DFT results

Compound & Symmetry & Case & Functional & Remark & Defect formation energy [eV] \\
\hline
ErAl3C3 & P63/mmc & neutral Al vacancy (3-fold site), 42-atom cell, from the pure elements & SevenNet-l3i5 (machine-learned potential) & - & 4.97 \\
MgVRuCo & F-43m, no. 216 & neutral Mg-on-Co antisite (Mg(Co)), 32-atom cell, μi = μi(pure element) & HSE06 & doubtful: it includes the strain energy of another functional's geometry & 1.26 \\
Ag9In2Bi & P4/mmm & neutral In vacancy, 24-atom cell, from the pure elements & PBEsol & - & 1.27 \\
SrCa4S5 & C2/m & neutral Li interstitial, 30-atom cell, from the pure elements & r2SCAN & - & 1.14 \\
PdSnS & P213, no. 198 & neutral Sn monovacancy (VSn), 24-atom cell, μi = μi(pure element) & TPSS & - & 3.05 \\
In4Al3P6As & P1, no. 1 & neutral In monovacancy (VIn) (site 1 of 4), 28-atom cell, μi = μi(pure element) & PBEsol & doubtful: it relaxed to a cell whose proportions differ from the given one's by over 8% & 4.09 \\
Cs2RbFeF6 & Fm-3m & neutral Li interstitial, 30-atom cell, from the pure elements & r²SCAN+rVV10 & doubtful: it includes the strain energy of another functional's geometry & -1.12 \\
MgNiF5 & C2/c, no. 15 & neutral Mg interstitial (Mg(i)), 28-atom cell, μi = μi(pure element) & PBEsol & not the ground state & -6.72 \\
Ge2Si3 & I-4m2 & neutral Si vacancy (site 3 of 3), 30-atom cell, Ge-rich & HSE06 & doubtful: it includes the strain energy of another functional's geometry & 3.83 \\
ScTaO4 & P2/m, no. 10 & neutral Ta monovacancy (VTa), 24-atom cell, μi = μi(pure element) & HSE06+D3(BJ) & doubtful: it includes the strain energy of another functional's geometry & 14.07 \\
Nb2Mo4IrAl & Pm, no. 6 & neutral Ir-on-Nb antisite (IrNb) (site 1 of 2), 32-atom cell, μi = μi(pure element) & PET-OMAD-S (machine-learned potential) & - & 0.05 \\
Cu2InGaO4 & P-3m1, no. 164 & neutral Cu interstitial (Cu(i)), 32-atom cell, μi = μi(pure element) & PBEsol & - & 2.73 \\
MgPbSn4Se6 & P2/m, no. 10 & neutral Sn monovacancy (VSn) (site 2 of 2), 24-atom cell, μi = μi(pure element) & rSCAN & - & 0.50 \\
Cs2Li2TiO4 & P-1 & neutral Li vacancy (4-fold site), 36-atom cell, from the pure elements & PBEsol & - & 4.28 \\
Hf8CN7 & P2/m, no. 10 & neutral Hf monovacancy (VHf) (site 4 of 4), 32-atom cell, μi = μi(pure element) & HSE06 & doubtful: it includes the strain energy of another functional's geometry & 4.73 \\
AuCu2Sn3 & P63/mmc, no. 194 & neutral Au monovacancy (VAu), 36-atom cell, μi = μi(pure element) & vdW-DF2 & doubtful: it includes the strain energy of another functional's geometry & -0.66 \\
YZr3Al8 & R3m, no. 160 & neutral Al monovacancy (VAl) (site 4 of 4), 36-atom cell, μi = μi(pure element) & PBEsol & - & 2.12 \\
TlAsSe3 & P21, no. 4 & neutral Se-on-As antisite (SeAs), 40-atom cell, μi = μi(pure element) & PBEsol & - & 0.79 \\
Ru8GeSi7 & P4/mmm & neutral Ge-on-Si antisite (site 1 of 5), 32-atom cell, from the pure elements & HSE06 & doubtful: it includes the strain energy of another functional's geometry & 0.95 \\
In4GaNAs4 & I-4, no. 82 & neutral In-on-As antisite (InAs), 30-atom cell, μi = μi(pure element) & SevenNet-0 (machine-learned potential) & - & 1.18 \\
TlAsTe2 & R3m & neutral Te-on-Tl antisite, 28-atom cell, from the pure elements & TM & doubtful: it includes the strain energy of another functional's geometry & 0.80 \\
ordered Mg2Si0.25Ge0.75 & Pm-3m, no. 221 & neutral Mg monovacancy (VMg), 24-atom cell, μi = μi(pure element) & vdW-DF3-opt2 & doubtful & 1.61 \\
HfZr3STe7 & P3m1, no. 156 & neutral Zr-on-Te antisite (ZrTe) (site 4 of 7), 48-atom cell, μi = μi(pure element) & PET-OMAD-S (machine-learned potential) & doubtful: it includes the strain energy of another functional's geometry & 3.01 \\
Ba3ScFe2O9 & P-3m1, no. 164 & neutral Sc-on-Ba antisite (ScBa) (site 2 of 2), 30-atom cell, μi = μi(pure element) & PBEsol & - & -1.18 \\
Sc3SiS2 & Immm, no. 71 & neutral S interstitial (S(i)), 30-atom cell, μi = μi(pure element) & r2SCAN & - & 1.67 \\
YRh2Bi2 & Pmmn, no. 59 & neutral Bi monovacancy (VBi) (10-fold site), 30-atom cell, μi = μi(pure element) & PBEsol & - & 1.44 \\
WPt6Ag & P4/mmm, no. 123 & neutral Pt monovacancy (VPt) (next to 8 Pt and 4 W), 32-atom cell, μi = μi(pure element) & WC & doubtful: it includes the strain energy of another functional's geometry & 1.77 \\
HgZn2SeTe2 & I-4m2, no. 119 & neutral Te monovacancy (VTe), 30-atom cell, μi = μi(pure element) & LDA & doubtful: it includes the strain energy of another functional's geometry & 1.83 \\
Ba2CuGa3Ge4 & P-4m2, no. 115 & neutral H interstitial (H(i)), 30-atom cell, μi = μi(pure element) & r²SCAN+SOC & doubtful: it includes the strain energy of another functional's geometry & 0.17 \\
AgSnSb & F-43m, no. 216 & neutral H interstitial (H(i)), 24-atom cell, μi = μi(pure element) & WC & - & 0.90 \\
Sr5Bi3O & Fmmm & neutral Sr vacancy (site 3 of 3), 36-atom cell, from the pure elements & HSE06 & doubtful: it includes the strain energy of another functional's geometry & 2.80 \\
Y8As4PSe3 & R-3m & neutral Y vacancy (next to 3 As, 1 P and 2 Se), 32-atom cell, from the pure elements & SevenNet-0 (machine-learned potential) & - & 3.07 \\